DFT results

Formula & Symmetry & Functional & Remark & Excess enthalpy over a mechanical mixture of P-42m ZnGa₂Se₂S₂ and P-42m ZnAl₂Se₂S₂ [meV per atom] \\
\hline
ordered ZnAl₁.₅Ga₀.₅Se₂S₂ & No. 16 & HSE06 & doubtful: it includes the strain energy of another functional's geometry & -8.843 \\
ordered ZnAl₀.₅Ga₁.₅Se₂S₂ & No. 16 & MS1 & - & -11.24 \\